Simulation summary

Task: estimate the DFT-r2SCAN result for an orthorhombic LiAu₂Tl(001) slab (space group No. 51).
Answer: surface energy 0.32 J/m²

Q: What does DFT-r2SCAN give for a tetragonal CuBS₂(112) slab (space group No. 115)?
A: The surface energy is 0.21 J/m².

Task: estimate the DFT-r2SCAN result for a monoclinic ordered Ga₀.₅Al₁.₅S₃(010) slab (space group No. 7).
Answer: surface energy 0.49 J/m²

Q: What does DFT-r2SCAN give for an orthorhombic GeO₂(110) slab (space group No. 60)?
A: The surface energy is 1.27 J/m².

Q: What does DFT-r2SCAN give for an orthorhombic Co₂Pt(031) slab (space group No. 71)?
A: The surface energy is 1.86 J/m².

Task: estimate the r²SCAN+rVV10 result for a cubic NF₃(100) slab (space group No. 217).
Answer: surface energy 0.07 J/m²

Q: What does DFT-r2SCAN give for an orthorhombic ZrCu₆Ga₆(112) slab (space group No. 71)?
A: The surface energy is 1.51 J/m².

Q: What does DFT-r2SCAN give for an orthorhombic Ta₂W₂B(190) slab (space group No. 63)?
A: The surface energy is 3.38 J/m².

Q: What does DFT-r2SCAN give for a trigonal Ti₃Nb₂C₃N₂(011̄3) slab (space group No. 164)?
A: The surface energy is 1.96 J/m².

Q: What does r²SCAN+rVV10 give for a monoclinic LaCuTeSe(110) slab (space group No. 14)?
A: The surface energy is 0.69 J/m².

Task: estimate the DFT-r2SCAN result for a monoclinic AgCu₂Sc₃Se₆(312̄) slab (space group No. 12).
Answer: surface energy 0.38 J/m²

Q: What does DFT-r2SCAN give for the (001) surface of Zn2I5Cl (space group Pmma)?
A: The surface energy is 0.03 J/m².

Task: estimate the DFT-r2SCAN result for a tetragonal Os₂TiAl(001) slab (space group No. 123).
Answer: surface energy 3.14 J/m²

Q: What does r²SCAN+rVV10 give for a rhombohedral Te₄I(011̄2) slab (space group No. 166) (remark: perhaps lowered by a distortion)?
A: The surface energy is 0.23 J/m².

Q: What does DFT-r2SCAN give for a cubic PtInGa(110) slab (space group No. 216)?
A: The surface energy is 0.97 J/m².

Q: What does r²SCAN+rVV10 give for the (001) surface of InSb3Te6 (space group P21/m)?
A: The surface energy is 0.27 J/m².

Task: estimate the DFT-r2SCAN result for a triclinic Pd₂Pt₈As₃Se₅(102) slab (space group No. 1).
Answer: surface energy 0.98 J/m²

Task: estimate the DFT-r2SCAN result for a cubic NaLi₂Ga(110) slab (space group No. 225).
Answer: surface energy 0.54 J/m²

Q: What does r²SCAN+rVV10 give for the (110) surface of RbIn5Te8 (space group I-4m2) (remark: may be polar)?
A: The surface energy is 0.40 J/m².

Task: estimate the r²SCAN+rVV10 result for a cubic Tl₃AsSe₃(210) slab (space group No. 198).
Answer: surface energy 0.37 J/m²

Task: estimate the DFT-PBEsol result for a tetragonal ZnZr₂WO₈(001) slab (space group No. 121).
Answer: surface energy 0.46 J/m²

Task: estimate the DFT-r2SCAN result for an orthorhombic ordered SnTe₀.₂S₀.₈(130) slab (space group No. 36).
Answer: surface energy 0.18 J/m²

Q: What does DFT-r2SCAN give for a rhombohedral SrYAlTiO₆(101̄4) slab (space group No. 146)?
A: The surface energy is 1.44 J/m².

Q: What does DFT-r2SCAN give for the (10-10) surface of LaS (space group P63/mmc)?
A: The surface energy is 0.77 J/m².